Computed values

Crystal; Space group; System; Method; Remark; Result
an adlayer of C6H6 on Mo(110); -; 1.75 nm² cell; rev-vdW-DF2; "not checked against measurements; at best metastable in rev-vdW-DF2; a forced packing, past saturation"; integral adsorption energy per adsorbate at 3.4 nm⁻² (negative if bound) -1.38 eV
Ti3P; P42/n; -; RPBE//rev-vdW-DF2; not checked against measurements; Δ_fH at T = 298 K, harmonic, referenced to Ti(s) + black P -0.849 eV atom⁻¹
zircon (ZrSiO4); -; Y_Zr, in its lowest form at each charge; DD-r2SCAN; not checked against measurements; "algebraically smallest eigenvalue of P_ij, the elastic dipole tensor, in the -1 charge state with E_F at the valence-band edge (positive if the crystal expands) 12.2 eV; middle eigenvalue of the elastic dipole tensor, charge state -1, E_F at the valence band maximum (positive for lattice expansion) 12.2 eV; maximum eigenvalue of the elastic dipole tensor P_ij for q = -1 and E_F = E_VBM (positive = expansive) 13.4 eV"
SiCl2OC(CH3)(CHC(CH3)(O))* → acac* + SiCl2* on the Ru/Si-terminated (110) surface of CsCl-type RuSi; -; acac: acetylacetonate; harmonic transition-state theory on rev-vdW-DF2; this method missed its lab check on barriers; "200 °C forward rate constant, log10(k/s⁻¹) 1.2; 300 °C forward rate constant, log10(k/s⁻¹) 3.2; 400 °C forward rate constant, log10(k/s⁻¹) 4.7; lg(k_rev/s⁻¹) at 300 °C, site-normalised, unit coverages 8.2"
CoSi2(111) (bare, Si-Co-Si termination); -; "F atom (bonded to C; F-C 1.37 Å; one of 4 alike) of intact adsorbed hexafluorobutadiene, coverage 0.91 per nm²"; RPBE ΔSCF on r2SCAN+rVV10 geometries; "its lab check passed, but had no case like this; at best metastable, as a reacted form is lower"; E_B(F 1s) (E_F = 0, calibrated to one experimental line) 685.87 eV
bare W(110) slab; -; "reaction Hf(NMe2)4 → C8H23HfN4* + H* (by C-H scission; Hf(NMe2)4 = tetrakis(dimethylamido)hafnium) at a full inhibitor layer of methoxytrimethylsilane (bound by SiMe3(OMe) → SiC4H11O* + ½ H2; 2.7 per nm²), 1.48 nm² cell"; rev-vdW-DF2//r2SCAN+rVV10; not checked against measurements; final-state energy with products adsorbed, relative to reactants at infinite separation 0.47 eV
an isolated pair of neutral Li and Pt atoms; -; lowest electronic state found; scalar-relativistic r2SCAN; -; "energy separation of the two lowest-lying electronic configurations found at an internuclear distance of 0.125 Å 0.36 eV; energy separation of the two lowest-lying electronic configurations found at an internuclear distance of 0.15 Å 0.44 eV; energy separation of the two lowest-lying electronic configurations found at an internuclear distance of 0.2 Å 0.53 eV; energy separation of the two lowest-lying electronic configurations found at an internuclear distance of 0.25 Å 0.60 eV; energy separation of the two lowest-lying electronic configurations found at an internuclear distance of 0.3 Å 0.76 eV; energy separation of the two lowest-lying electronic configurations found at an internuclear distance of 0.35 Å 0.97 eV"
added carbon atom in amorphous Ti42Si8N50; -; in one cell, at the most stable site, with nearby atoms Si 1.88, Ti 2.09, Ti 2.18, Ti 2.23, Ti 2.30, Ti 2.30 Å away; DFT-r2SCAN; a learned potential made the glass; "partial charge on carbon from Bader analysis -2.25 e; approximate V̄_C per atom -2.1 Å³; maximum host-atom displacement (Si atom) 1.17 Å"
gaseous Ag2(C10H19N2)2 (C10H19N2 has SMILES CC(C)(C)N=C1CCC(C)(C)[N-]1); -; from the crystal with space group P21/c, 2 formula units per primitive cell; rev-vdW-DF2; -; "permanent electric dipole moment (μ) 0.00 D; d_avg(Ag–N) 2.095 Å; mean bridged Ag-Ag distance 2.679 Å"
aluminum at the Σ5 (310)[001] symmetric tilt grain boundary in fcc iridium; -; most stable site, one solute atom per 0.94 nm²; DFT-r2SCAN; -; "closest Al-Ir separation at the solute atom 2.45 Å; Al solute charge from Bader analysis 2.28 e; Al solute Voronoi volume 14.6 Å³"
silicon; -; Sc_i, charge +2, spin 1/2, about C3v symmetry, nucleus: Sc with 10 Si at 2.49 to 2.83 Å, part of the defect and with the most spin; PBEsol on HSE06 geometries; not checked against measurements; nuclear quadrupole coupling constant of ⁴⁵Sc 4.90 MHz
gas-phase DEA pathway from CF2BrCF2Br to Br plus a CF2BrCF2⁻ ion consisting of weakly bound subunits; -; parent molecule: 1,2-dibromotetrafluoroethane; r2SCAN-D4//ωB97X-D3(BJ); not checked against measurements; 0 K thermochemical threshold energy 0.21 eV